Computed values

pristine (001) facet of m-HfO$_2$, surface Hf atom (bonded to 6 O and H; 1.2 Å below the adsorbate-free surface's top heavy atom) beside intact adsorbed trisilylamine, at a coverage of 0.95/nm² / PBEsol ΔSCF on r²SCAN+rVV10 geometries (remark: its lab check passed, but had no case like this; the surface is metastable, as it has a lower form; its calibration, in a metal, may not carry over; at best metastable, as a reacted form is lower; a bond of the surface opens; less sure for a transition metal in a compound) / Hf 4f7/2 BE (vs. E$_{vac}$ of the adsorbate-free surface, one-point calibration to experiment) 21.81 eV